| Formula | Case | Method | Remark | Adsorbate binding energy Eb (more negative = stronger binding) [eV] |
|---|---|---|---|---|
| Hf(MeCp)2Me(OMe) adsorbed on α-cristobalite SiO2(101) with 2.4 OSiMe3 and 2.4 OH per nm² | coverage 0.61 per nm², intact | RPBE-D3//r2SCAN+rVV10 | not checked against measurements; one of several forms of this termination | -0.76 |